We ran r²SCAN+D3(BJ) on AsS$_{2}$ [C2/m] and found that its electron band mass is 0.61 m_e.
When C$_{4}$H$_{6}$ [C2/m] (-1.5% (001) biaxial strain) is calculated with r²SCAN+D3(BJ) (remark: doubtful), the electron band mass is 0.66 m_e.
We ran r²SCAN on AgCu$_{2}$VSe$_{4}$ [P-42m] (remark: doubtful) and found that its electron band mass is 2.00 m_e.
We ran GGA-PBEsol on Na2NiCrF7 [Imma] (-0.5% biaxial strain in the (001) plane) and found that its electron band mass is 2.43 m_e.
When Mg3ZnIn2P2N8 [P1] (on the lattice of Mg3ZnGa2P2N8) is calculated with HSE, the electron band mass is 0.34 m_e.
We ran GLLB-SC on ordered CuI$_{0.75}$Cl$_{0.25}$ [P-43m] (-1.5% (001) biaxial strain) and found that its electron band mass is 0.21 m_e.
When ilmenite-type magnesium metagermanate [R-3] ([1-100] axis strained uniaxially by -1%) is calculated with mBJ, the electron band mass is 0.43 m_e.
When KScTe$_{2}$ [R-3m] is calculated with r²SCAN, the electron band mass is 0.66 m_e.
When Cs$_{2}$BaPb$_{2}$Te$_{4}$ [C2/m] (under +3.6% shear between [001] and [010]) is calculated with LDA, the electron band mass is 0.26 m_e.
When Lu$_{2}$SSe$_{2}$ [Immm] is calculated with WC, the electron band mass is 0.31 m_e.
When Ba$_{2}$CdAs$_{2}$ [Ibam] is calculated with r²SCAN, the electron band mass is 0.54 m_e.
We ran r²SCAN on AgHgPS$_{4}$ [I-4] and found that its electron band mass is 0.27 m_e.